First-principles data

Formula	Symmetry	Case	Method	Remark	Highest optical phonon frequency at Γ [1/cm]
monoclinic ZnCu2SiS2Te2	C2	-	DFT-r2SCAN	without LO-TO splitting	458
hexagonal MoTiS2Te2	P-6m2	-	r2SCAN+rVV10	without LO-TO splitting	366
trigonal Zr4Si2CN	P-3m1	-2.25% biaxial strain parallel to (0001), zero out-of-plane strain	DFT-PBEsol	without LO-TO splitting	609
rhombohedral BiSr2SbO6	R-3	at a pressure of 8 GPa	DFT-PBEsol	without LO-TO splitting	707